We ran DFT-r2SCAN on silver dicyanamide (Pnma, #62) (external pressure of 8 GPa) and found that its maximum first-shell C–neighbour separation r_max is 1.284 Å and its relative change in volume ΔV/V0 is -20.59 %. We ran DFT-PBEsol on TiRuPtAl (I-4m2, #119) and found that its softest optical mode frequency at q = 0 (negative if unstable) is 137.2 cm-1. When Ti4Pd3Au (Pm, #6) is calculated with DFT-PBEsol, the electronic DOS in a window of about ±0.2 eV centered on the Fermi energy is 1.366 states/eV per atom, the spin polarization ratio near the Fermi energy is 13.72 % and the max. atomic spin moment ms is 0.150 μ_B. When Cd2SnSSe2 (P-3m1, #164) is calculated with DFT-HSE06 (remark: doubtful: it includes the strain energy of another functional's geometry), the E_form is -0.52 eV atom⁻¹. We ran DFT-PBEsol on IrGe (Pnma, #62) (strained +3.6% in shear between [100] and [001]) and found that its electronic DOS in a window of about ±0.2 eV centered on the Fermi energy is 0.556 states/eV per atom, its energy difference ΔE with respect to the unstrained lattice is 4.779 meV/atom and its shearing stress is 2.686 GPa. We ran DFT-r2SCAN on Ti5Pt3 (P4/mmm, #123) and found that its E_form is -0.78 eV atom⁻¹. When chromium gallium carbide MAX phase is calculated with revTPSS, the spectral reflectance at 589 nm is 49.00 %, the real refractive index (589 nm) is 4.117, the absorption index k at 589 nm is 2.471, the real refractive index (193 nm) is 1.644 and the absorption index k at 193 nm is 3.236. We ran rVV10 on C10H24Cu2N4O8 (P-1, #2) (external pressure of 8 GPa) (remark: not the ground state; doubtful: two programs disagree under rVV10) and found that its calculated Eg is 0.60 eV. We ran DD-r2SCANH on wurtzite cadmium selenide (P63mc, #186) (uniaxially strained by +1.2% along [1-100]) and found that its calculated Eg is 1.89 eV. When unstrained CdSe (P63mc) is measured, the band gap is 1.8 eV (0 K). When Rb2CdSnTe4 (I-42m, #121) is calculated with DFT-PBEsol, the V/N is 35.0 Å³ per atom. When hexagonal epsilon-niobium nitride (external pressure of 3 GPa) is calculated with PBEsol+SOC, the electronic DOS in a window of about ±0.2 eV centered on the Fermi energy is 0.562 states/eV per atom. We ran PET-OMat-S (machine-learned potential) on Cr3W6Mo2 (C2/m, #12) and found that its VRH shear modulus G is 121.9 GPa, its Young's modulus (Voigt–Reuss–Hill average) is 316.3 GPa, its Hill-averaged Poisson ratio is 0.298, its longitudinal wave velocity of the polycrystalline aggregate is 5.383 km/s, its transverse sound velocity vt of the polycrystalline aggregate is 2.888 km/s and its Debye temperature derived from elastic moduli is 389.4 K. When NiIrSn8 (C222, #21) is calculated with LAK, the calculated Eg is 0.00 eV. We ran PET-OMAD-S (machine-learned potential) on LiInC (P63/mmc) and found that its E_form is 0.68 eV atom⁻¹. We ran DFT-r2SCAN on CrAsSiO (Pmmn, #59) (↑↑ spin arrangement) and found that its V/N is 17.9 Å³ per atom. When Ti4MoRu3 (P4/mmm, #123) is calculated with PET-OMat-S (machine-learned potential), the V/N is 14.9 Å³ per atom. We ran DFT (LDA) on Sc2CoSnGe (C2/m, #12) (remark: doubtful: it includes the strain energy of another functional's geometry) and found that its E_form is -0.71 eV atom⁻¹. We ran DFT (LDA) on nitrogen (Immm, #71) (external pressure of 1.5 GPa) and found that its average electron effective mass is 1.83 m₀. When ScNi6Zn (P-6m2, #187) is calculated with DFT-HSE06, the calculated Eg is 0.00 eV. We ran r2SCAN+rVV10 on BaAu5 (P6/mmm, #191) (remark: doubtful: it includes the strain energy of another functional's geometry) and found that its E_form is -0.35 eV atom⁻¹. When PdNi5 (P-62m) is calculated with PBEsol+SOC, the electronic DOS in a window of about ±0.2 eV centered on the Fermi energy is 1.959 states/eV per atom, the max. atomic spin moment ms is 0.676 μ_B and the magnitude of the largest atomic orbital magnetic moment is 0.055 μ_B. When GdOH (R-3m) is calculated with GAM, the net magnetization is 2.33 μ_B/atom. When FeCoAl (P63/mmc, #194) is calculated with MACE-MPA-0 (machine-learned potential), the V/N is 12.1 Å³ per atom. When Ni3AgCuGa3 (Pmm2) (at 12 GPa) is calculated with DFT-r2SCAN, the V/N is 12.1 Å³ per atom.